Calculated properties

Interstitial Co in monoclinic HfO2 (P21/c) (charge +1, spin 1, about Ci symmetry, nucleus: Hf with 7 O at 2.08 to 2.26 Å and 1 Co at 2.48 Å, 2.48 Å from the atom with the most spin, mean of 2 alike) was studied in HSE06 hybrid DFT (remark: hardly checked against measurements for such a metal; the isotropic part lacks core polarization), where its principal component of A(¹⁷⁷Hf) with the smallest absolute value equals -5.63 MHz, its ¹⁷⁷Hf HFC principal value Aii (second largest in magnitude) equals -5.91 MHz and its principal component of A(¹⁷⁷Hf) with the largest absolute value equals -7.26 MHz.
A vacant zirconium site in HfZrO4 (Pc) (polar orthorhombic phase, Hf and Zr in alternate (001) planes, charge -1, spin 1/2, about C1 symmetry, nucleus: Hf with 7 O at 2.02 to 2.24 Å, 4.57 Å from the atom with the most spin) was studied in HSE06 hybrid DFT (remark: the state is in doubt; the isotropic part lacks core polarization), where its principal component of A(¹⁷⁷Hf) with the smallest absolute value equals 0.61 MHz, its ¹⁷⁷Hf HFC principal value Aii (second largest in magnitude) equals 0.63 MHz and its principal component of A(¹⁷⁷Hf) with the largest absolute value equals 2.09 MHz.
Within HSE06 hybrid DFT, B on Si's site in HfSiO4 (I41/amd) (charge 0, spin 1/2, about Cs symmetry, nucleus: Hf with 8 O at 2.06 to 2.30 Å, 2.3 Å from the atom with the most spin) (remark: the isotropic part lacks core polarization) is found to have a principal component of A(¹⁷⁷Hf) with the smallest absolute value of -10.5 MHz, a ¹⁷⁷Hf HFC principal value Aii (second largest in magnitude) of -10.5 MHz and a principal component of A(¹⁷⁷Hf) with the largest absolute value of -12.6 MHz.